Computed values

[LAK] Pb2Cd2SSe3 [R3m] (remark: doubtful: it includes the strain energy of another functional's geometry): formation enthalpy = -0.67 eV per atom
[SevenNet-l3i5 (machine-learned potential)] tetragonal Zn₂SSe [I4₁/amd, No. 141], at 2 GPa: frequency of the lowest Γ-point optical mode (negative values denote imaginary frequencies) = -63.47 cm^-1
[GGA-PBEsol] trigonal ScHf₃N₂S₂ [P3m1, No. 156]: frequency of the lowest Γ-point optical mode (negative values denote imaginary frequencies) = 84.15 cm^-1, phonon-limited basal-plane resistivity at 300 K = 22.95 μΩ-cm, phonon-limited resistivity along the c axis at 300 K = 50.84 μΩ-cm, electron-phonon mass enhancement parameter λ = 0.479, electron mean free path at 300 K = 5.701 nm
[HSE12s] AlB2-type scandium diboride, +1.6% biaxial strain in the (0001) plane: frequency of the lowest Γ-point optical mode (negative values denote imaginary frequencies) = 416.0 cm^-1
[PBE0] cubic Sc₃AlN₄ [Pm3̄m, No. 221], at 20 GPa: computed direct band gap = 1.956 eV
[LDA] HfSc3Co2 [Fmm2] (remark: doubtful: it includes the strain energy of another functional's geometry): formation enthalpy = -0.27 eV per atom
[EAM (force field)] Ta2Pd [P4/nmm]: K0 = 176 GPa
[mBEEF] orthorhombic Ru₂NiAl₃ [Cmmm, No. 65], on the lattice of Ru2PtAl3: computed electronic band gap = 0.00 eV